DFT results

PBEsol on r2SCAN+rVV10 geometries run on a free-standing (0001) film of 10 cation layers cut from wurtzite (P63mc) AlN, 2×2 cell, with 3 × (F⁻ added on the positive face and H⁺ added on the negative face) per 33 Å² cell (remark: not checked against measurements; sensitive to the arrangement of H) finished: E_vac(P+ face) − E_vac(P− face) = 6.34 eV
B2GP-PLYP-D3(BJ)//ωB97X-D3(BJ) run on gas-phase DEA channel SiH3(OH) + e⁻ → SiH3⁻ + OH (remark: not checked against measurements) finished: thermochemical threshold at 0 K = 3.96 eV
binary-encounter-Bethe (BEB) theory on Hartree-Fock orbitals with an ωB97M-V threshold run on gaseous NbS, name: niobium monosulfide (remark: not checked against measurements; Hartree-Fock's electronic state may differ from DFT's) finished: total electron-impact ionization cross section Q_ion(50 eV) = 10.5 Å², total electron-impact ionization cross section Q_ion(70 eV) = 10.3 Å², total electron-impact ionization cross section Q_ion(100 eV) = 9.52 Å², total electron-impact ionization cross section Q_ion(200 eV) = 7.07 Å², total electron-impact ionization cross section Q_ion(500 eV) = 3.96 Å², total electron-impact ionization cross section Q_ion(1000 eV) = 2.36 Å²
r2SCAN+rVV10 run on SiCl4 on TiN(111) covered by a full layer of F at the positions the next N atoms would take, molecular adsorbate, areal density 1.08 nm⁻² (remark: an idealized termination) finished: Bader charge on the adsorbate (net, positive for electron loss) = 0.03 e, adsorbate-induced work function change = -0.02 eV
HSE06 run on rutile titania [P42/mnm, No. 136], Fe_Ti, charge +1, spin 3/2, about C2v symmetry, nucleus: O with 1 Fe at 1.77 Å and 2 Ti at 2.11 Å, 1.77 Å from the atom with the most spin (remark: this charge is never the stable one; the ground state is unsure) finished: smallest-magnitude principal value of the ¹⁷O hyperfine tensor = -10.3 MHz, ¹⁷O A-tensor eigenvalue of intermediate magnitude = 16.3 MHz, oxygen-17 hyperfine interaction tensor eigenvalue farthest from zero = -22.2 MHz, core spin-polarisation contribution to A_iso(¹⁷O) = 1.59 MHz
rev-vdW-DF2 run on Al(dmap)I adsorbed on Al/Ni-terminated NiAl(110), dmap: 1-dimethylamino-2-propoxide finished: Al-N bond length of the adsorbed species = 2.13 Å, longest C–N bond in the adsorbed species = 1.50 Å, Al-I bond length of the adsorbed species = 2.64 Å
r2SCAN with half a core hole run on amorphous 2:1:2 indium-gallium-zinc oxide, O atom (neighbours Zn at 1.95 Å (which has 4 O), Zn at 1.96 Å (4 O), In at 2.16 Å (6 O), In at 2.51 Å (5 O)), defect-free, melt-quenched sample 3, broadened by 1 eV, energy scale aligned to the experimental peak of ZnO (remark: not checked against measurements; a learned potential made the glass) finished: maximum cross-section σ_max of the 1st of 4 O K-edge absorption peaks = 1.02 Mb, maximum cross-section σ_max of O K-edge absorption peak 2 of 4 = 0.89 Mb, O K-edge XANES intensity at the top of peak 3 of 4 (as a cross section) = 0.78 Mb, maximum cross-section of the 4th of 4 peaks in the O K-edge absorption spectrum = 0.48 Mb
r²SCAN run on non-polar orthorhombic (Pbcn) HfO2 with Te on 3.12% of the cation sites, stress-free, one quasi-random Hf31TeO64 cell (remark: not checked against measurements) finished: total energy difference with respect to the polar Pca2_1 polymorph = 25.6 meV per formula unit
r2SCAN+rVV10 run on t-ZrO2 (space group P42/nmc) co-doped with 3.12% Gd and 3.12% Ga on cation sites plus 1.56% compensating V_O per O site, fully relaxed, single Zr30GdGaO63 SQS (remark: not checked against measurements) finished: average ion-clamped dielectric constant ε∞ = 5.03
LDA run on ZB Al0.75Sc0.25N containing 12.5% yttrium (cation basis), fully relaxed, single Al30Sc12Y6N48 SQS (remark: not checked against measurements) finished: unit-cell parameter a = 4.557 Å
PBEsol (partly with r2SCAN force constants) + T-matrix and Boltzmann transport run on zinc-blende aluminum arsenide, Si_i, charge state +2, free-carrier scattering neglected, defect concentration 1 × 10²⁰ cm⁻³ (remark: the same calculation in r2SCAN missed its lab check on dopants that give free carriers; the defect's scattering is probably a little low) finished: mean defect scattering rate of 0.5 THz phonons = 0.040 ns⁻¹, mean defect scattering rate of 1 THz phonons = 1.1 ns⁻¹, mean defect scattering rate of 1.5 THz phonons = 34 ns⁻¹, mean defect scattering rate of 2 THz phonons = 120 ns⁻¹, mean defect scattering rate of 3 THz phonons = 83 ns⁻¹, mean defect scattering rate of 4 THz phonons = 89 ns⁻¹
r2SCAN+rVV10 with PBEsol's Born charges and ε∞ run on Sn-substituted rutile TiO2 (1 Sn_Ti per 8-f.u. cell), stress-free, space group C2/m, the ideal rutile cell's axes a ≤ b, single domain at 0 K and fixed strain (remark: this method missed its lab check; undoped rutile TiO2 comes out much too soft) finished: isotropic average of the static dielectric tensor = 258, static εr (E ∥ a) = 280, zero-frequency dielectric constant for E ∥ b = 280, static relative permittivity along the c axis = 214
a mean-field microkinetic model on optB88-vdW//rev-vdW-DF2 (worse than guessing on published processes) run on thermal ALD of IrSi on Si-terminated IrSi(011) (axes b < a < c) from Ir(CH2CHCH2)(CO)3, then SiH4, then H2, doses: 10 Pa for 2 s then 100 Pa for 10 s then 100 Pa for 10 s, with 5 s purges (remark: this model missed its lab check; growth from the precursor alone may be false; the model has no sink for the precursor's carbon, so any that stays limits growth; self-limited growth, off the film's composition, with solid SiO2 favoured) finished: net Ir GPC at 200 °C = 0.24 atoms/nm², net Si GPC at 200 °C = 0.39 atoms/nm²
scalar-relativistic r2SCAN run on two-atom system of uncharged S and Pt in free space, lowest-energy spin-unrestricted solution found finished: expectation value of S² at a separation of 0.3 Å = 0.00, expectation value of S² at a separation of 0.35 Å = 0.00, expectation value of S² at a separation of 0.4 Å = 0.00, expectation value of S² at a separation of 0.45 Å = 0.00, expectation value of S² at a separation of 0.5 Å = 0.00, expectation value of S² at a separation of 0.6 Å = 0.00
rev-vdW-DF2//r2SCAN+rVV10 run on clean W(110), reaction Mo(NMe2)4 → Mo(NMe2)3* + NMe2* (Mo(NMe2)4 = tetrakis(dimethylamido)molybdenum), 1.13 nm² supercell (remark: r2SCAN+rVV10 missed its lab check on barriers; a higher saddle may lie on the way; other bonds change too) finished: transition-state energy relative to the separated reactants = -4.24 eV
PBEsol (partly with r2SCAN force constants) + T-matrix and Boltzmann transport run on beta-silicon carbide, Ru_C, 1 × 10²⁰ neutral defects per cubic centimeter (remark: the same calculation in r2SCAN missed its lab check; may not be converged in the phonon mesh; from a small supercell, whose images affect the defect strongly) finished: κL at 200 K = 231 W/m-K, κL at 400 K = 150 W/m-K, κL at 600 K = 112 W/m-K
B2GP-PLYP-D3(BJ)//ωB97X-D3(BJ) run on gas-phase dipolar dissociation e⁻ + SrI → Sr⁺ + I⁻ + e⁻ (remark: not checked against measurements; the neutral has a lower form) finished: thermochemical threshold at 0 K = 5.80 eV
optB88-vdW//rev-vdW-DF2 run on reaction Si(CH3)3(N(C(CH3)(NCH(CH3)2))(CH(CH3)2))* → iPr-amd* + Si(CH3)3* on Co(0001), iPr-amd: N,N'-diisopropylacetamidinate (remark: the same calculation in rev-vdW-DF2 missed its lab check) finished: activation barrier relative to the adsorbed reactant = 1.65 eV, Ea,app (from the gas-phase reactant) = 0.45 eV
r²SCAN run on GaAs:Cd (F-43m, N_Cd = 6.9×10²⁰ cm⁻³, 3.12% of Ga sites), regularly spaced neutral dopants, constrained to the pristine r2SCAN cell, no SO coupling (remark: not checked against measurements) finished: number of valence-band holes per acceptor = 1
rev-vdW-DF2 run on surface-bound CH2CN on aluminum-terminated RuAl(100) finished: smallest bond length between C of the adsorbate and Al of the surface = 2.06 Å, smallest bond length between N of the adsorbate and Al of the surface = 1.91 Å, smallest bond length between N of the adsorbate and Ru of the surface = 2.44 Å, longest C–H bond in the adsorbed species = 1.10 Å, r(C–C) within the adsorbate = 1.42 Å, C-N bond length of the adsorbed species = 1.38 Å
r²SCAN run on [1-210]-tilt (20-21) symmetric grain boundary in hexagonal close-packed titanium (remark: not checked against measurements; r2SCAN puts another bulk phase lower) finished: work of separation W_sep to relaxed, clean crystal surfaces = 3.67 J/m²
HSE06 run on c-silicon, Cu_Si, charge +1, spin 1, about C3v symmetry, nucleus: Si with 4 Si at 2.35 to 2.36 Å, 3.85 Å from the atom with the most spin, mean of 6 alike (remark: the ground state is unsure; the isotropic part lacks core polarization) finished: ²⁹Si isotropic hf coupling (Axx + Ayy + Azz)/3 = -2.81 MHz, anisotropic ²⁹Si hyperfine constant b (A∥ = a + 2b) = -2.28 MHz
PBEsol on rescaled r2SCAN geometries run on Cu [Fm-3m], free-standing 2.32 nm thick (100) film, 13 atomic layers, 300 K, current along [001] (remark: not checked against measurements) finished: ballistic-limit G/W = 31.8 G₀/nm, ballistic conductance normalised to cross-sectional area = 1.07 ×10¹⁵ S/m², ballistic conductance per unit area normalised by its bulk value = 0.953, relative conductivity σ/σ_bulk (constant-τ approximation, same τ for both) = 0.921
RPBE//rev-vdW-DF2 run on elementary step CCCHCHC(C)CC* + * → CHCHCC* + CCCC* on Ru(10-15) (remark: not checked against measurements) finished: reaction energy with each species adsorbed separately = 0.18 eV
PBEsol on r2SCAN+rVV10 geometries run on B in place of Al at the 180° domain wall on (10-10) in wurtzite AlN, the zigzag inversion boundary IDB*, charge 0, one defect per 185 Å² of wall, wall moving held flat (remark: not checked against measurements) finished: easier-direction activation barrier for a domain-wall step across the defect = 5.293 eV, barrier to the wall stepping through the defect in the less favorable direction = 5.345 eV, overall energy barrier for the domain wall to pass the defect, easier direction = 5.742 eV, overall energy barrier for the domain wall to pass the defect, harder direction = 5.742 eV, energy barrier for moving the defect-free domain wall over the same wall area = 5.594 eV
PBEsol (partly with r2SCAN force constants) + T-matrix and Boltzmann transport run on cubic boron arsenide [F-43m, No. 216], C_B, charge state q = 0, spin S = 1/2 (remark: the same calculation in r2SCAN missed its lab check; leaves out scattering by the defect's spin or reorientation; rough, as its electronic state depends on the k-points; sensitive to a small gap between the defect's levels) finished: defect density required to reduce the lattice thermal conductivity by 10% at 300 K = 1.6e+18 cm^-3, defect density required to reduce the lattice thermal conductivity by 50% at 300 K = 1.7e+19 cm^-3
r²SCAN run on layered hexagonal (held flat) AlN with La on 8.33% of the cation sites, clamped to the wurtzite phase's (0001) plane at +2% biaxial strain, one quasi-random Al44La4N48 cell (remark: not checked against measurements) finished: energy relative to the wurtzite film = 326.6 meV per formula unit
ωB97X-D3(BJ) run on gaseous WCp2H2⁺, doublet, cation of: bis(cyclopentadienyl)dihydridotungsten finished: smallest tungsten–carbon internuclear separation (central atom to ligand) = 2.306 Å, maximum centre-to-ligand W–C distance = 2.319 Å, central atom–ligand distance d(W–H) = 1.687 Å, angle subtended at W by the centres of the cyclopentadienyl rings = 150 deg, ∠Cp–W–H = 102 deg, H-W-H bond angle = 70 deg
r2SCAN+rVV10 + harmonic transition-state theory on rescaled r2SCAN geometries and vibrations run on hexagonal palladium silicide (Pd2Si) [P-62m, No. 189], interstitial O (O_i) diffusion, direction of maximum diffusivity [001], in O2 at 1 bar, extrapolated from infinite dilution, compound phases not considered (remark: not checked against measurements; one saddle of the network is mostly a move of host atoms, with an assumed prefactor; reaching this path from the most stable site may cost more; beyond the dilute limit, so only a formal value) finished: log₁₀[Φ/(atoms m⁻¹ s⁻¹)] at 100 °C = 11.2, log₁₀[Φ/(atoms m⁻¹ s⁻¹)] at 400 °C = 14.3, log₁₀[Φ/(atoms m⁻¹ s⁻¹)] at 800 °C = 15.8
rev-vdW-DF2 run on Al(CH3CH(CH2)CH3)2(N(CH3)2) adsorbed on Al-terminated γ-TiAl(110) finished: nearest-neighbour distance from adsorbate Al to surface Al = 2.90 Å, smallest bond length between Al of the adsorbate and Ti of the surface = 3.29 Å, smallest bond length between N of the adsorbate and Al of the surface = 1.99 Å, longest Al–C bond in the adsorbed species = 2.04 Å, longest C-C bond length in the adsorbate = 1.55 Å, Al-N bond length of the adsorbed species = 2.02 Å
r2SCAN with a full core hole run on amorphous 4:2:3 indium-gallium-zinc oxide, O atom (of a hydroxyl; neighbours Ga at 1.93 Å (which has 4 O), In at 2.28 Å (6 O); H at 1.010 Å; 1.01 Å from the defect) at interstitial H (charge +1; as a hydroxyl; nearest metals Ga at 2.4 Å, In at 2.7 Å, Ga at 2.8 Å, In at 2.8 Å and In at 2.8 Å), 1 eV smearing, energy calibration from the experimental ZnO peak position (remark: not checked against measurements; a learned potential made the glass) finished: maximum cross-section σ_max of the 1st of 2 O K-edge absorption peaks = 0.76 Mb, maximum cross-section σ_max of O K-edge absorption peak 2 of 2 = 1.34 Mb
r²SCAN run on Pca2₁ ZrO2 with 3.12% Sn on the cation sites, cell relaxed to zero stress, single Zr31SnO64 SQS, all units switched together through Pbcm, oxygen penetrating the cation planes (remark: not checked against measurements) finished: ΔEsw (switching barrier) = 143.0 meV per formula unit, energy of the polarization-reversed state with respect to the starting state, for a fixed dopant arrangement = 0.1 meV per formula unit, half of the polarisation reversal 2P_s along the c-axis = 69.2 μC cm⁻²